Computed values

Calculations on Ti_Y (9-fold site) in Y₂I₃ (space group #12) (1/12 substitution) with PET-OMat-S+D3(BJ) (machine-learned potential) yield a ΔE_sub of 1.72 eV.

With r2SCAN+rVV10, we obtain for C_Ge in SnGeSi₆ (space group #38) (1/4 substitution) a ΔE_sub of 1.89 eV.

Calculations on Ti substituting for Sc (site 1 of 3) in Sc3GaAl4N8 (space group Cm) (1 in 6) with SCAN+rVV10 (remark: doubtful: it includes the strain energy of another functional's geometry) yield a ΔE_sub of 1.29 eV.

With MACE-MPA-0 (machine-learned potential), we obtain for Nb_Ti in TiCo₄Au (space group #216) (1/4 substitution) a ΔE_sub of 0.42 eV.

Calculations on Bi substituting for Te (next to 3 Cd and 1 Mg) in Mg2Cd2STe3 (space group P1) (1 in 12) with rVV10 (remark: doubtful: it includes the strain energy of another functional's geometry) yield a ΔE_sub of 1.96 eV.

With r2SCAN meta-GGA, we obtain for Mo_Mn in L12 MnNi₃ (space group #221) (1/8 substitution) a ΔE_sub of 0.82 eV.

With r2SCAN meta-GGA, we obtain for F substituting for O (site 2 of 3) in BaV2O6 (space group C2/m) (1 in 36) a ΔE_sub of -0.32 eV.

Calculations on As_P (8-fold site) in La₂ScRh₄P₃ (space group #115) (1/12 substitution) with r2SCAN meta-GGA yield a ΔE_sub of 0.06 eV.

With PET-OMAD-S (machine-learned potential), we obtain for Cd_Bi in ScTl₂BiS₄ (space group #10) (1/4 substitution) a ΔE_sub of 0.16 eV.

Calculations on Ag_Cu (next to 10 Cu and 2 Ti) in TiCu₈ (space group #139) (1/24 substitution) with r2SCAN-L (remark: doubtful: it includes the strain energy of another functional's geometry) yield a ΔE_sub of 0.54 eV.

Calculations on Pb_Sn (site 2 of 3) in Sn₃Si₁₃ (space group #6) (1/6 substitution) with HSE06 hybrid DFT (remark: doubtful: it includes the strain energy of another functional's geometry) yield a ΔE_sub of 0.73 eV.

Calculations on Ta_Fe in linzhiite (FeSi₂) (1/8 substitution) with HSE06 hybrid DFT yield a ΔE_sub of 1.67 eV.

Calculations on S substituting for Se in a sheet of SbSeCl (1 in 10) with PET-OMat-S (machine-learned potential) yield a ΔE_sub of 0.00 eV.

Calculations on Nb_W (7-fold site) in MoW₂O₈ (space group #38) (1/6 substitution) with HSE06 hybrid DFT yield a ΔE_sub of -2.65 eV.

With vdW-DF-cx, we obtain for Bi substituting for Ca in SrCa2As2 (space group P-3m1) (1 in 12) (remark: doubtful: it includes the strain energy of another functional's geometry) a ΔE_sub of 2.49 eV.

Calculations on Au_As in CdAs₂ (space group #98) (1/16 substitution) with PET-OMat-S (machine-learned potential) yield a ΔE_sub of 0.91 eV.